Na4TeO5 [I4], on the lattice of Ag4TeO5 by r2SCAN -> mean distance to the nearest neighbour 2.072 Å, mean distance from the Na site to its 6 nearest neighbours 2.507 Å
SnCr8 [I4/mmm] by PBEsol -> formation energy 0.37 eV per atom
AlGaZn6 [Amm2] by PBEsol -> formation energy 0.03 eV per atom
ZnTe [P6422], -3% biaxial strain in the (10-10) plane by TASK -> hole mass (harmonic mean over directions) 0.247 m_e [measured: unstrained ZnTe (F-43m): hole mass = 0.68 m_e]
HfSn2Te6 [C2/m], -1.5% uniaxial strain along [001] by r²SCAN+D3(BJ) (remark: doubtful) -> density of states within about 0.2 eV of the Fermi level 0.433 states/eV per atom
In2PdRh [P4/mmm], started as P4/mmm (form 1) by PET-OMat-S (machine-learned potential) -> formation energy -0.44 eV per atom
BiLiO3 [R3c] by HSE06@PBE -> theoretical smallest direct gap 1.954 eV [measured: BiLiO3 (Pccn): optical gap = 1.63 eV (diffuse reflectance)]
Cd6BeSe7 [R3] by r2SCAN -> density 5.469 g/cm³, mean distance to the nearest neighbour 2.509 Å, lattice constant a 11.19 Å, lattice constant c 10.39 Å, mean distance from the Se site to its first shell of neighbours 2.551 Å
Ni4Pt3Si [P4/mmm], at 9 GPa by r2SCAN -> volume 12.0 Å³ per atom
Cu3CoIr4Sr8 [R3m] by PBEsol -> formation energy -0.11 eV per atom
Hg2SnZn3S6 [P1] by r2SCAN -> shear modulus (Hill average) 9.38 GPa, Young's modulus (Hill average) 26.71 GPa, Poisson's ratio (Hill average) 0.424, longitudinal speed of sound in a polycrystal 3.645 km/s, transverse speed of sound in a polycrystal 1.323 km/s
Sb4SSe5 [C2/m] by PET-OMAD-S (machine-learned potential) (remark: without LO-TO splitting) -> highest zone-center phonon frequency 206 cm⁻¹
CuZnGa2 [Cmcm], -1% biaxial strain in the (010) plane by HSE06 -> theoretical band gap 0.00 eV
Pb5Cu [P4/mmm] by SevenNet-0 (machine-learned potential) -> formation energy 0.10 eV per atom
alpha-TeO2 [P4_12_12] by HSE12 -> onset of strong absorption (10 per μm) 4.798 eV, reflectance at 589 nm 14.27 %, refractive index at 589 nm 2.214, extinction coefficient at 589 nm 0.000, refractive index at 193 nm 2.267, extinction coefficient at 193 nm 1.480 [measured: refractive index = 2.325 (mean index)]
CrNb3MoN5 [Imm2] by PBEsol -> density of states within about 0.2 eV of the Fermi level 0.466 states/eV per atom, spin polarisation near the Fermi level 26.69 %, largest spin moment on one atom 2.402 μB